1. O-O dimer formed by self-trapped holes (peroxide, defect charge +2) in a-InGaZnO4 prepared at a cooling rate of 270 K/ps, on atoms within a few Å of an O site at the top of the valence band, originally bonded to Zn at 1.84 Å, Ga at 1.89 Å, Zn at 1.92 Å: HISS (remark: a learned potential made the glass; not checked against measurements, and a related check on crystals missed; one site in one model) transition level below conduction band (+2/0) 2.17 eV, transition level above valence band (+2/0) 1.25 eV